Computed values

Q: What does B3LYP-D4/C-PCM give for the second transition state in the aqueous cleavage of the Ga-N bond of GaF2(H2O)-NHGa(OH)2(H2O) (a cluster model of GaN) by HF (3 further explicit waters, etchant at 1 mol/L, a path on which the metal first binds the new group; at this point: Ga-N breaks and H transfer)?
A: The Ga–N_LG distance (LG: leaving group) is 2.871 Å and the abs(ν_imag) is 178 cm-1.

Q: What does ωB97X-D3(BJ) give for the protonolysis reaction Ga(CH3)3 + (CH3)3CNH2 → Ga((CH3)3CNH)(CH3)2 + CH4 in the gas phase?
A: The length of the new gallium–nitrogen bond in the first reaction product is 1.83 Å, the Mayer bond order of the new Ga-N bond in the first product is 1.18, the charge on Ga in the first product from Hirshfeld population analysis is 0.50 e, the d(H–C) of the new bond in the second product is 1.10 Å and the Mayer's bond order for the new hydrogen-carbon bond in the second-listed product is 1.00.